Within DFT (r2SCAN), NiAs-type titanium monoantimonide (P6_3/mmc, hexagonal) is found to have a magnitude of the Sb quadrupole coupling constant of 45.8 MHz and a Sb NQR frequency ν_NQR (highest line) of 13.7 MHz.
Within DFT (r2SCAN), In5 Zn1 Zr6 (Cmmm, orthorhombic) is found to have an ε_2 at 3 eV excluding the intraband (Drude) term of 16 and an ε_2 at 5 eV excluding the intraband (Drude) term of 12.
Ni3 Pt4 Sb1 (I4/mmm, tetragonal) was studied in DFT (r2SCAN), where its average interband contribution to Im(ε) in the 800–2500 nm range equals 48.
At3 Ba6 P1 S2 (C2/m, monoclinic) was studied in r2SCAN+rVV10, where its average partial charge on barium by Bader partitioning equals 1.28 e, its average partial charge on phosphorus by Bader partitioning equals -2.00 e, its average partial charge on sulfur by Bader partitioning equals -1.57 e and its average partial charge on astatine by Bader partitioning equals -0.85 e.
Within DFT (r2SCAN), NiPS (P213) is found to have a DOS at the Fermi level of 0.53 per eV per atom.
Within DFT (r2SCAN), CrFe4Co (P4/mmm) is found to have an ε_2 at 0.5 eV excluding the intraband (Drude) term of 61, an ε_2 at 0.75 eV excluding the intraband (Drude) term of 52, an ε_2 at 1 eV excluding the intraband (Drude) term of 43, an ε_2 at 1.25 eV excluding the intraband (Drude) term of 32, an ε_2 at 1.5 eV excluding the intraband (Drude) term of 27 and an ε_2 at 2 eV excluding the intraband (Drude) term of 25.
Tl5BrCl5 (C2/m) was studied in r2SCAN+rVV10, where its DOS(E_F) (with SOC) equals 0.31 per eV per atom.
Within DFT (r2SCAN), Cu2 Gd1 Nb1 O8 Sr2 (I4/mcm, tetragonal) is found to have a shortest Cu–O bond length of 1.94 Å, a shortest Nb–O bond length of 1.95 Å, a shortest Gd–O bond length of 2.41 Å and a shortest Sr–O bond length of 2.72 Å.
Within hybrid DFT (HSE06), Fr2BrCl (R-3m) is found to have a computed smallest valence-to-conduction band separation at the same k-point of 5.26 eV, a computed band gap including spin-orbit coupling of 4.96 eV and a computed direct band gap with SOC of 5.05 eV.
Within r2SCAN+rVV10, Rh1 S6 Te2 (C2/m, monoclinic) is found to have an absorption cross section per particle volume (C_abs/V) for a small sphere immersed in water, 400 to 700 nm of 5.3 μm²/μm³ and an absorption cross section per particle volume (C_abs/V) for a small sphere immersed in water, 700 to 1350 nm of 2.6 μm²/μm³.
Ag3 Ca4 Ga1 (P4/mmm, tetragonal) was studied in DFT (r2SCAN), where its ρ × λ (worst axis) equals 20.0 ×10⁻¹⁶ Ω m².
Ca2 P3 Pa1 (C2/m, monoclinic) was studied in DFT (r2SCAN), where its hole effective mass at 2° from the normal to the bc plane equals 2.1 m_0, its hole effective mass along the b axis equals 2.2 m_0 and its hole effective mass m_h* at 2° from [001] equals 2.3 m_0.